Simulation summary

Formula & Space group & Case & Method & Integrated spin magnetization in the atom's Voronoi volume [electrons] \\
\hline
4H-SiC & - & Au in an interstitial position, 4H polytype, charge +2, spin 1/2, about Cs symmetry, nucleus: Si with 4 C at 1.84 to 1.90 Å, 1 Au at 2.31 Å and 5 Si at 2.40 to 2.49 Å, part of the defect, 3.72 Å from the atom with the most spin & DD-PBE0 on HSE06 geometries & 0.021 \\
monoclinic HfO$_{2}$ & P2$_{1}$/c & defect pair of a substitutional Nb impurity at the Hf site and a substitutional Sc impurity at the Hf site, charge -1, spin 1/2, about C1 symmetry, nucleus: Sc with 7 O at 2.06 to 2.31 Å, part of the defect, 3.85 Å from the atom with the most spin & r2SCAN on HSE06 geometries & 0.006 \\